Ca₄P₂O(1 0 0) surface in No. 139, slab thickness = 11.3 Å by PBEsol → ionization energy 2.93 eV
ScAlN2 in P3m1, (11-20) surface, 8.3 Å film by vdW-DF-C09 → ionization energy 4.23 eV
tin(IV) oxide, O-site P (P_O) in a sheet, doped with 4.17% phosphorus by PBEsol+D3(BJ) (remark: doubtful) → ionization energy 7.22 eV
ordered Sr₀.₅Ca₀.₅F₂(1 0 1) surface in No. 123, slab thickness = 6.5 Å by PBEsol → ionization energy 7.71 eV
MoV₂O₈ in No. 8, 2D sheet, number of layers: 2 by B3LYP (remark: doubtful) → ionization energy 9.68 eV
In3Ga3S3TeSe2, sheet by PBE (remark: doubtful) → ionization energy 5.69 eV
RuCoNiCu in I-4m2, (100) surface, 3.6 Å film by PBE → ionization energy 4.79 eV
Sb2STe2, sheet by rSCAN (remark: doubtful) → ionization energy 5.89 eV
InSbSe₃ in No. 160, 2D sheet, 1L by HSE06 (remark: doubtful) → ionization energy 6.16 eV
ordered InSe₀.₅S₀.₅ in No. 160, 2D sheet, number of layers: 4 by HSE06@PBE (remark: doubtful) → ionization energy 6.29 eV
rutile-type silicon(IV) oxide(1 0 0) surface, slab thickness = 10.5 Å by HSE06@PBE → ionization energy 10.00 eV; vs lab value: SiO2 (amorphous): ionisation energy 9.4 eV
Zn₂CaSb₂(10-11) surface in No. 164, slab thickness = 3.5 Å by r2SCAN → ionization energy 4.47 eV
2H-WSSe, 2D sheet, 1L by PBE (remark: doubtful) → ionization energy 5.64 eV
ordered Sc₂S₁.₅Se₁.₅, 2D sheet by r2SCAN → ionization energy 6.89 eV
Bi₂OS₂ in No. 129, 2D sheet, 1L by PBE+D3(BJ) → ionization energy 5.01 eV
Bi₂Sb₂Se₃Te₃ in No. 8, 2D sheet, number of layers: 3 by r²SCAN+D3(BJ)-ATM (remark: doubtful) → ionization energy 5.73 eV
GaAlP2 in P3m1, (11-20) surface, 7.7 Å film by optB88-vdW → ionization energy 5.74 eV
ScAlO3 in R3c, (11-20) surface, 5.1 Å film by PBEsol → ionization energy 6.50 eV
Pt₂HfSSe₅ in No. 8, 2D sheet, number of layers: 2 by LDA (remark: doubtful: the cells may differ in a second way, such as a distortion that only some of them made, so their differences needn't come from the stated change) → ionization energy 5.51 eV
Ga₃PAs₂(10-10) surface in No. 186, slab thickness = 6.8 Å by PBEsol → ionization energy 5.01 eV
diarsenic triselenide in No. 12, 2D sheet, number of layers: 4 by HSE03 (remark: doubtful: the step to a band edge, which was taken from another method's bands, may not hold here) → ionization energy 5.37 eV
ordered Mg₀.₅Zn₀.₅O(10-10) surface in No. 166, slab thickness = 3.5 Å by PBEsol → ionization energy 5.47 eV
chromium(III) oxide chloride in No. 59, 2D sheet, 1L by HSEsol → ionization energy 7.62 eV
perovskite lanthanum lutetium oxide(0 0 1) surface, slab thickness = 8.7 Å by PBEsol → ionization energy 5.19 eV
hafnium(IV) oxide, (100)-oriented film, approx. thickness 9 Å, Ti instead of the outermost Hf by LDA → ionization energy 6.28 eV
SnSi₅(11-20) surface in No. 156, 4.0 Å layer with hydrogen surface passivation by PBE → ionization energy 5.10 eV
Zn3S2Se in P3m1, (11-20) surface, 7.7 Å film by LDA → ionization energy 6.12 eV
Mg2AsI in P3m1, (11-20) surface, 8.2 Å film by PBEsol → ionization energy 4.92 eV
In2GaNAs2 in Imm2, (100) surface, 3.8 Å film by PBEsol → ionization energy 5.36 eV
β-TaNO(0 0 1) surface, slab thickness = 5.2 Å by PBE → ionization energy 6.42 eV
indium monoiodide(0 1 0) surface in No. 63, slab thickness = 6.2 Å by PBE0@PBE → ionization energy 5.31 eV
GeSc₂Te₄(1 0 0) surface in No. 119, slab thickness = 8.9 Å by LDA → ionization energy 5.05 eV